DFT results

Task: estimate the r²SCAN result for an O atom (bonded to 1 In and 2 Ga; 2.90 Å from the defect) at interstitial H (charge +1; as a hydroxyl; nearest metals In at 2.5 Å, In at 2.7 Å, In at 2.7 Å, Zn at 2.7 Å and Ga at 2.7 Å) in a-InGaZnO4 model prepared by cooling at 3 K/ps (remark: not checked against measurements; a learned potential made the glass; without the cell's charged background, about 0.2 eV higher per unit of positive charge; with the core hole its sign may differ).
Answer: O 1s binding energy shift in the initial-state approximation, relative to the O mean in the pristine film 0.57 eV and defect-induced initial-state shift in the O 1s binding energy of the same atom 0.11 eV